[r²SCAN] WPN3 [P31m]: volume = 10.0 Å³ per atom